HSE06 run on triclinic Cu₃Nb₂O₈ in P1̄, no. 2, (0 1 0) face, 9.6 Å film (remark: not the ground state) finished: net magnetic moment μ = 0.23 μ_B/atom
HSE03 run on tetragonal Sr₂CuFeO₃S in P4/nmm, no. 129, (1 0 0) face, 5.8 Å film (remark: doubtful: a reported test of magnetic order or of stability may not show what is said of it) finished: net magnetic moment μ = 0.62 μ_B/atom